Ba4N2HI in R-3m was studied in DFT (r2SCAN), where its average volume per atom equals 28 Å³/atom.